At the r2SCAN + spin-orbit coupling level, BaCu2O4 in I41/a (remark: The undoped crystal's own electrons and holes change the coefficient by 10 μV/K or more up to 10¹⁸ per cm³ at 600 K and up to 10²⁰ at 900 K, and the second set's often at heavier doping and lower temperature too. Those values hang on the gap, and on giving electrons and holes the same relaxation time. r2SCAN usually makes a gap too narrow. HSE06 gives these bands a gap of 2.22 eV; The holes are so heavy that they may hop rather than move in bands, which the calculation assumes) shows a undoped Seebeck coefficient (600 K) of 219 μV/K and a undoped Seebeck coefficient (900 K) of 105 μV/K.

At the r2SCAN+rVV10 level, hexagonal Eu₄OBr₆ in No. 186 shows a mean on site force constant (Eu) of 82 N/m, a mean on site force constant (O) of 116 N/m and a mean on site force constant (Br) of 52 N/m.